Calculated properties

crystal; symmetry; system; method; remark; result
Hf3Ge2; P4/mbm; +1.2% axial strain in the [110] direction; PBEsol; -; "mean density of states in a window of roughly ±0.2 eV centred on EF 0.683 states/eV per atom; strain energy 1.775 meV/atom; uniaxial normal stress (compression negative) 2.362 GPa"
Fe5CoNi4; C2/m; -; PBE; -; "mean density of states in a window of roughly ±0.2 eV centred on EF 0.785 states/eV per atom; spin polarisation near the Fermi level -54.66 %; maximum site-projected spin moment 2.637 μB"
MnP-type NiSi; Pnma; -1.5% biaxial strain in the (001) plane; PBEsol; -; "mean density of states in a window of roughly ±0.2 eV centred on EF 0.257 states/eV per atom; strain energy 5.921 meV/atom; direction-averaged in-plane stress σip (positive for tension) -5.328 GPa"
IrRh2Al; P4/mmm; -; LDA; doubtful; mean density of states in a window of roughly ±0.2 eV centred on EF 0.979 states/eV per atom
YAlGe; I4_1md; fixed LaAlGe cell; PBE; -; mean density of states in a window of roughly ±0.2 eV centred on EF 0.254 states/eV per atom
Ag4Bi; Ccce; -; PBEsol; -; mean density of states in a window of roughly ±0.2 eV centred on EF 0.318 states/eV per atom
tantalum(IV) sulfide; -; atomically thin sheet; PBE; -; "mean density of states in a window of roughly ±0.2 eV centred on EF 0.771 states/eV per atom; mean 2D Young's modulus 103.4 N/m"
CrVS4; P-6m2; -; rev-vdW-DF2; -; "mean density of states in a window of roughly ±0.2 eV centred on EF 0.421 states/eV per atom; spin polarisation near the Fermi level -17.63 %; maximum site-projected spin moment 0.467 μB"